| Crystal | Symmetry | System | expt. | Method | Calculated Eg [eV] |
|---|---|---|---|---|---|
| Y5AuIn4 intermetallic | #123 | - | - | BLYP | 0.00 |
| Hf2PtS2Se4 | Cm | +1% uniaxial strain along [001] | - | GW (G0W0@PBEsol) | 1.49 |
| LiIn5S4Se4 | #111 | -2% uniaxial strain parallel to [110] | - | evGW0@r²SCAN | 2.33 |
| lead selenide PbSe | #63 | - | PbSe (phase not stated): band gap 0.27 eV (300 K, direct, at L point) | HSE06@PBE | 1.24 |
| Pd3WSSe4 | #156 | - | - | DFT-HSE06 | 0.00 |
| MoSiGe | #153 | (11-20)-plane biaxial strain: +1.5%, cell clamped out of plane | - | DFT-HSE06 | 0.52 |
| hafnium arsenide Hf3As4 | #12 | - | - | DFT-HSE06 | 0.00 |
| Li3ScAs2 | P-3m1 | - | - | DFT-HSE06 | 0.27 |